GLLB-SC predicts that α-boron (biaxial ε$_{∥}$ = +0.8%, (11$\bar{2}$0) plane) has a hole effective mass m$_{h}$* harmonically averaged over directions of 0.284 m0. Experimentally, unstrained B (β-rhombohedral, R-3m) has a hole mass of 1.8 m_e.